Calculated properties

1. LaPb3 in Pm-3m: AM05 (remark: doubtful) mean density of states in a window of roughly ±0.2 eV centred on EF 0.673 states/eV per atom, ⟨vF⟩ 5.171 10⁵ m/s
2. La2AuAl3Si3 in Amm2, at 1 gigapascals: vdW-DF-C09 mean density of states in a window of roughly ±0.2 eV centred on EF 0.517 states/eV per atom
3. Ni4GeSi3 in Amm2, +1.5% isotropic strain within the (001) plane: MS2 mean density of states in a window of roughly ±0.2 eV centred on EF 0.278 states/eV per atom
4. TaNbB2 in R-3m, lattice parameters set to TaNbC2 values: WC mean density of states in a window of roughly ±0.2 eV centred on EF 0.188 states/eV per atom, ⟨vF⟩ 6.472 10⁵ m/s
5. PdAu6AgIn2 in P3m1: GGA-PBE (remark: doubtful) mean density of states in a window of roughly ±0.2 eV centred on EF 0.342 states/eV per atom
6. CsCl-type LiMg: GGA-PBEsol mean density of states in a window of roughly ±0.2 eV centred on EF 0.410 states/eV per atom, ⟨vF⟩ 8.940 10⁵ m/s
7. hexagonal close-packed yttrium: LDA mean density of states in a window of roughly ±0.2 eV centred on EF 1.901 states/eV per atom, ⟨vF⟩ 2.602 10⁵ m/s, unscreened plasma energy averaged over polarisation directions 4.447 eV, bare in-plane plasma frequency ωp,ab 3.788 eV, Drude plasma frequency for light polarized along c 5.534 eV, ρ0λ averaged over transport directions 8.939 10⁻¹⁶ Ω m²
8. LaInSb in I41md, lattice parameters set to LaInBi values: r2SCAN+rVV10 mean density of states in a window of roughly ±0.2 eV centred on EF 0.398 states/eV per atom
9. body-centered cubic niobium metal: r²SCAN mean density of states in a window of roughly ±0.2 eV centred on EF 1.439 states/eV per atom, ⟨vF⟩ 5.872 10⁵ m/s
10. BaSrZrNbO6 in F-43m, +1.6% biaxial strain in the (110) plane: GGA-PBEsol mean density of states in a window of roughly ±0.2 eV centred on EF 0.209 states/eV per atom, ΔE vs. the undeformed cell 6.400 meV per atom, average in-plane normal stress (+ tensile, − compressive) 4.668 GPa
11. beta-molybdenum digermanide, -1% isotropic strain within the (001) plane: GGA-PBEsol mean density of states in a window of roughly ±0.2 eV centred on EF 0.248 states/eV per atom, ⟨vF⟩ 4.106 10⁵ m/s, ΔE vs. the undeformed cell 4.072 meV per atom, average in-plane normal stress (+ tensile, − compressive) -4.263 GPa
12. AlB2-type tantalum diboride in P6/mmm: r²SCAN mean density of states in a window of roughly ±0.2 eV centred on EF 0.332 states/eV per atom, ⟨vF⟩ 8.981 10⁵ m/s
13. Pb2SiC2 in R3m: LDA (remark: doubtful) mean density of states in a window of roughly ±0.2 eV centred on EF 0.302 states/eV per atom
14. CoPtB2 in Amm2: r²SCAN mean density of states in a window of roughly ±0.2 eV centred on EF 0.426 states/eV per atom, ⟨vF⟩ 4.053 10⁵ m/s
15. Al4NPSb2 in R3m, at 2 gigapascals: GGA-PBE mean density of states in a window of roughly ±0.2 eV centred on EF 0.147 states/eV per atom
16. NaCl-type tin monoarsenide, at 1 gigapascals: GGA-PBEsol mean density of states in a window of roughly ±0.2 eV centred on EF 0.306 states/eV per atom, ⟨vF⟩ 15.27 10⁵ m/s, unscreened plasma energy averaged over polarisation directions 8.989 eV, ρ0λ averaged over transport directions 9.178 10⁻¹⁶ Ω m²
17. Mo2As2O in R-3m, +3% strain along [0001], no Poisson relaxation: LAK mean density of states in a window of roughly ±0.2 eV centred on EF 0.811 states/eV per atom, ΔE vs. the undeformed cell 8.173 meV per atom, axial stress under uniaxial loading (tensile positive) 4.114 GPa
18. CoPtPd2Si4 in Pm, under uniaxial strain of +0.75% in the [001] direction: WC mean density of states in a window of roughly ±0.2 eV centred on EF 0.268 states/eV per atom
19. rock-salt indium(III) nitride: rev-vdW-DF2 mean density of states in a window of roughly ±0.2 eV centred on EF 0.015 states/eV per atom, shear modulus (VRH average) 98.81 GPa, E_VRH 247.6 GPa, relative energy vs. the wurtzite polymorph 168.0 meV per atom, Poisson's ratio νH in the Hill approximation 0.253, vL (polycrystal) 5.985 km s⁻¹
20. NbTiN2 in R3m, lattice parameters set to HfTiN2 values: GGA-PBE mean density of states in a window of roughly ±0.2 eV centred on EF 0.591 states/eV per atom, ⟨vF⟩ 3.846 10⁵ m/s
21. HfZr2CN2 in Imm2, +1.8% shear deformation between [010] and [100]: revPBE mean density of states in a window of roughly ±0.2 eV centred on EF 0.276 states/eV per atom
22. PtCu6 in R-3m: r2SCAN+rVV10 mean density of states in a window of roughly ±0.2 eV centred on EF 0.314 states/eV per atom
23. Ag3Pd3GaSb in R3m: GGA-PBE mean density of states in a window of roughly ±0.2 eV centred on EF 0.350 states/eV per atom
24. CdCuO2 in P3m1, +2.4% strain along [0001], no Poisson relaxation: RPBE+D3 mean density of states in a window of roughly ±0.2 eV centred on EF 0.612 states/eV per atom, spin polarization around the Fermi energy -39.34 %, largest local magnetic moment (spin contribution) 0.509 Bohr magnetons
25. FeB-type YCu in Pnma: GGA-PBE mean density of states in a window of roughly ±0.2 eV centred on EF 0.762 states/eV per atom
26. Co3NiCu3Hg in P-6m2, lattice parameters set to Co3NiCu3Zn values: GGA-PBE mean density of states in a window of roughly ±0.2 eV centred on EF 0.839 states/eV per atom, spin polarization around the Fermi energy -58.65 %, largest local magnetic moment (spin contribution) 1.475 Bohr magnetons
27. BaSrCd4Si4 in Cm: PBE+D3 (remark: doubtful) mean density of states in a window of roughly ±0.2 eV centred on EF 0.303 states/eV per atom
28. Mn2IrCo in C2/m: LDA (VWN) (remark: not the ground state) mean density of states in a window of roughly ±0.2 eV centred on EF 1.538 states/eV per atom, ⟨vF⟩ 2.776 10⁵ m/s, largest local magnetic moment (spin contribution) 0.000 Bohr magnetons
29. DyBi2O4F in P4/mmm: GGA-PBE (remark: doubtful) mean density of states in a window of roughly ±0.2 eV centred on EF 0.968 states/eV per atom
30. γ-CuTi-type TiAg, -0.75% isotropic strain within the (001) plane: PW91 mean density of states in a window of roughly ±0.2 eV centred on EF 0.496 states/eV per atom, ΔE vs. the undeformed cell 0.886 meV per atom, average in-plane normal stress (+ tensile, − compressive) -1.015 GPa
31. Pb2HgTe3 in Imm2, lattice parameters set to Cd2HgTe3 values: r2SCAN+rVV10 mean density of states in a window of roughly ±0.2 eV centred on EF 0.311 states/eV per atom
32. CrS2 in P-3m1: rev-vdW-DF2 mean density of states in a window of roughly ±0.2 eV centred on EF 0.663 states/eV per atom, ⟨vF⟩ 2.702 10⁵ m/s, spin polarization around the Fermi energy 85.85 %, largest local magnetic moment (spin contribution) 2.302 Bohr magnetons